Calculated properties

At the r²SCAN level, Be<sub>2</sub>GeO<sub>4</sub> [Pnma] shows a lattice thermal conductivity κ<sub>a</sub> at room temperature from r2SCAN BTE calculations of 35.73 W/m·K, a lattice contribution to the thermal conductivity along b at room temperature (Boltzmann transport, r2SCAN meta-GGA) of 42.86 W/m·K, a r2SCAN BTE lattice thermal conductivity along c at room temperature of 52.61 W/m·K, a phonon mean free path at 50% cumulative lattice thermal conductivity at room temperature (BTE, r2SCAN) of 165.4 nm, an isotropic average of the lattice thermal conductivity tensor at room temperature without isotopic disorder (phonon Boltzmann equation, r2SCAN meta-GGA) of 46.98 W/m·K and a four-phonon scattering fraction for heat-carrying modes at room temperature from the Boltzmann transport equation with r2SCAN of 2.0 %.
According to r²SCAN, rhodium antimonide (Rh<sub>2</sub>Sb) [Pnma] has a theoretical band-gap energy of 0.0 eV.
At the phonons alone in r²SCAN, at 300 K level, ZrN (zirconium nitride) [P6<sub>3</sub>/mmc] shows a mean free path of conduction electrons at room temperature with the r2SCAN meta-GGA of 17.4 nm.
According to r²SCAN, magnesium titanium nickel germanide (Mg<sub>3</sub>TiNi<sub>8</sub>Ge<sub>4</sub>) [Pm-3m] has an orientationally averaged coefficient of linear thermal expansion α<sub>L</sub> at room temperature from fully quasiharmonic r²SCAN calculations of 21.3 ×10⁻⁶ K⁻¹ and a r²SCAN fraction of the positive part of CTE(300 K) compensated by modes with γ<sub>i</sub> < 0 of 0.00 %.
At the r²SCAN, with independent particles level, intermetallic Ta<sub>8</sub>WRe<sub>3</sub>Au<sub>12</sub> [P4/mmm] (gap: HSE06) shows a thickness needed to block 193 nm light to OD 3 of 45 nm, a n<sub>film</sub>(193 nm) of 1.67 and a film extinction coefficient at 193 nm of 2.39.
According to r²SCAN's bands fitted to HSE06's (with spin-orbit coupling), cesium silver chloride (Cs<sub>4</sub>AgCl<sub>3</sub>) [Pm-3m] (temperature: 600, bands: hse06, doping: 21) has a bandgap of the input band structure (HSE06 with spin-orbit coupling, negative if the bands overlap) of 2.17 eV.
At the r²SCAN level, ZnBe3Se4 [P63mc] shows a compression modulus of 75 GPa.
At the r²SCAN level, intermetallic LiPdBe<sub>4</sub> [F-43m] (spin-orbit: if heavy) shows a r2SCAN resistivity of a square wire of width 8 nm at room temperature, including any spin-orbit correction of 25.1 uOhm cm.